Computed values

LaNbGe [No. 129] by r2SCAN → theoretical band gap E_g 0.0 eV
LiSrBS3 [No. 62] by HSE06 → theoretical band gap E_g 3.4 eV
Cs3UPu2Se6 [C2/m] by HSE06 → theoretical band gap E_g 0.9 eV
RbAg2MnBr6 [No. 1] by HSE06 → theoretical band gap E_g 0.0 eV
Zr2ZnAl2 [C2/m] by r2SCAN → theoretical band gap E_g 0.0 eV
AgCr(SO4)2 [No. 12] by HSE06 → theoretical band gap E_g 4.2 eV
ordered MoTe0.5S1.5 [No. 156] by HSE06 → theoretical band gap E_g 0.6 eV
ZrGeTe3Se [No. 36] by r²SCAN+rVV10 → theoretical band gap E_g 0.6 eV
Cs2KNp3S8 [R3m] by HSE06 → theoretical band gap E_g 1.3 eV
KPbFe2I8 [No. 1] by HSE06 → theoretical band gap E_g 1.8 eV
ordered Mg0.5Zn1.5IrGe [No. 156] by r2SCAN → theoretical band gap E_g 0.0 eV
ordered W0.5Mo0.5Te2 [No. 187] by HSE06 → theoretical band gap E_g 1.2 eV
Sc2PdZn3 [No. 69] by r2SCAN → theoretical band gap E_g 0.0 eV
SrAgP [P-6m2] by HSE06 → theoretical band gap E_g 0.0 eV
Ti2Ni2GaBi [I-42d] by HSE06 → theoretical band gap E_g 0.6 eV
NaHoPd6O8 [No. 200] by HSE06 (remark: 4f levels left out) → theoretical band gap E_g 0.5 eV
FeTiF6 [No. 2] by HSE06 → theoretical band gap E_g 2.2 eV
Ba2Ce3Se8 [No. 12] by HSE06 → theoretical band gap E_g 1.8 eV
RbTlS5 [No. 8] by HSE06 → theoretical band gap E_g 2.2 eV
Bi2O2(SeO4) [Ccce] by HSE06 → theoretical band gap E_g 3.5 eV
Ca2ZnIn [No. 123] by r2SCAN → theoretical band gap E_g 0.0 eV
TiNiAl2 [No. 123] by r2SCAN → theoretical band gap E_g 0.0 eV
Rb2SrPb2S4 [No. 12] by HSE06 → theoretical band gap E_g 1.9 eV
Am7O12 [No. 148] by HSE06 → theoretical band gap E_g 0.0 eV